Task: estimate the r2SCAN+rVV10 result for CeCl6F2 (P-1).
Answer: electron effective mass m* (in-plane) 23 m₀, electron effective mass for density of states calculations 25 m₀, N_C (300 K) 3.2e+21 cm^-3, gap to the next-higher conduction band 0.02 eV, m_h 5.4 m₀ and hole mass m_h along the layers 3.6 m₀

Task: estimate the r2SCAN+rVV10 result for PdTeO3 (C2/m).
Answer: electron effective mass m* (in-plane) 0.81 m₀, electron effective mass for density of states calculations 1.9 m₀, N_C (300 K) 6.3e+19 cm^-3, gap to the next-higher conduction band 1.60 eV, m_h 1.5 m₀ and hole mass m_h along the layers 1.0 m₀

Q: What does r2SCAN+rVV10 give for C4H6CuO6 (P21/c)?
A: The electron effective mass m* (in-plane) is 18 m₀, the electron effective mass for density of states calculations is 7.2 m₀, the N_C (300 K) is 4.8e+20 cm^-3, the ΔE to next CB (same spin) is 0.00 eV, the opposite-spin CB edge relative to the overall CB minimum is 2.86 eV and the m_h is 14 m₀.

Q: What does r2SCAN+rVV10 give for MgHTe (C2/m)?
A: The electron effective mass m* (in-plane) is 0.32 m₀, the electron effective mass for density of states calculations is 1.8 m₀, the N_C (300 K) is 5.9e+19 cm^-3, the gap to the next-higher conduction band is 0.90 eV, the m_h is 2.7 m₀ and the hole mass m_h along the layers is 3.0 m₀.